Calculated properties

compound, symmetry, case, theory, remark, result, measured
VCsN2, "Fd-3m, No. 227", -0.5% uniaxial strain along [110], revTPSS, -, calculated smallest direct gap 0.658 eV, -
Al3AuO6, P-1, at 2 GPa, HSE06, -, calculated smallest direct gap 3.573 eV, -
AgSeO2F, P21/m, -, PBEsol0, -, calculated smallest direct gap 4.718 eV, -
NiCa2N2, "C2/m, No. 12", -0.5% uniaxial strain along [010], HSE06, doubtful, calculated smallest direct gap 0.657 eV, -
Al6In2Sb5As3, "P3m1, No. 156", -, M06-SX, -, calculated smallest direct gap 0.471 eV, -
Al2BiLaO6, "P-3m1, No. 164", -, DD-r2SCANH, -, calculated smallest direct gap 4.523 eV; median energy of the optical transitions 9.957 eV, -
CH4N2O, "P4/nmm, No. 129", -, HSE06+D3(BJ), -, calculated smallest direct gap 6.327 eV, -
Mg3Hg2S4Se, "R3m, No. 160", on the lattice of Pb2Mg3S4Se, PBEsol, -, calculated smallest direct gap 0.226 eV, -
Al2Ga4PSb5, "R3, No. 146", -, mTASK, -, calculated smallest direct gap 0.766 eV, -
ZnAg2SiS4, "Pc, No. 7", -, HSE06, -, calculated smallest direct gap 3.082 eV; hole mass (harmonic mean over directions) 0.863 m_e, "band gap = 3.28 eV (monoclinic, direct)"
C6Cl6, "P21/c, No. 14", -, DD-PBE0, -, calculated smallest direct gap 5.771 eV, -
AlCsAsH, "P3m1, No. 156", +2.4% biaxial strain in the (0001) plane, evGW@r2SCAN, -, calculated smallest direct gap 3.239 eV, -
C8O4Se2, "Pca21, No. 29", -, HSE06+D3(BJ), -, calculated smallest direct gap 2.272 eV; hole mass (harmonic mean over directions) 1.552 m_e, -
Al2SiO5, Pnnm, at 4 GPa, evGW@r2SCAN, -, calculated smallest direct gap 8.593 eV; median energy of the optical transitions 17.27 eV, "Al2SiO5 (andalusite, Pnnm) at ambient pressure: band gap = 9.2 eV (300 K, normal-incidence specular reflectance)"
NaHCl2, "Pnnm, No. 58", "+4.5% uniaxial strain along [010], other dimensions held", GW (G₀W₀@PBEsol), -, calculated smallest direct gap 8.188 eV, -
LaYH2I4, C2/m, -, HSE06+D3(BJ), -, calculated smallest direct gap 3.833 eV; hole mass (harmonic mean over directions) 1.518 m_e, -
PdGa2F8, C2/m, at 4 GPa, SCAN0, -, calculated smallest direct gap 3.997 eV, -
PtTi4S10, "C2/m, No. 12", +3% biaxial strain in the (001) plane, GFN1-xTB (tight binding), -, calculated smallest direct gap 0.265 eV, -
Cd4ZnS4Se, "P1, No. 1", -1.5% uniaxial strain along [010], HSE06, -, "calculated smallest direct gap 2.096 eV; energy relative to the unstrained cell 1.138 meV/atom; uniaxial stress, positive in tension -0.844 GPa", -
C12H16HgN2S8, "C2/m, No. 12", -, r2SCAN-L, -, calculated smallest direct gap 1.357 eV, -
Ga2Ca3O6, "I4/mmm, No. 139", -2% uniaxial strain along [100], HSE06, -, calculated smallest direct gap 4.079 eV; median energy of the optical transitions 10.38 eV, -
LaBiO4, C2/c, +1% uniaxial strain along [010], PBEsol, -, calculated smallest direct gap 0.950 eV, -
In3Se2S, "P3m1, No. 156", -, PBEsol+D3, -, calculated smallest direct gap 0.514 eV, -
GaIn2TeSe2, "Cm, No. 8", "-3% uniaxial strain along [100], other dimensions held", HSE06+D3, -, calculated smallest direct gap 1.467 eV, -
Nb2LiKO6, "R3, No. 146", -, LDA, -, calculated smallest direct gap 4.025 eV, -
C6H10Se6, "C2, No. 5", at 6 GPa, RS-DDH, -, calculated smallest direct gap 1.839 eV, -
Cs6H4ClF, "C2/m, No. 12", -, DSH, -, calculated smallest direct gap 5.667 eV, -
InPS3Se, "P1, No. 1", -, LDA, -, calculated smallest direct gap 2.053 eV, -
CaSbSe3, "R-3, No. 148", -, PBE0-1/3, -, calculated smallest direct gap 3.486 eV, -
RbAu2PSe4, I222, +0.75% biaxial strain in the (001) plane, HSE06, -, "calculated smallest direct gap 2.306 eV; hole mass (harmonic mean over directions) 0.685 m_e; energy relative to the unstrained cell 0.413 meV/atom; mean in-plane stress, positive in tension 0.287 GPa", -
Hf3Ca4O10, "I4/mmm, No. 139", -, PBE0, -, calculated smallest direct gap 6.302 eV, -
orthorhombic ZrCaO3, -, -0.8% uniaxial strain along [010], HSE06, -, calculated smallest direct gap 5.572 eV; median energy of the optical transitions 9.999 eV, -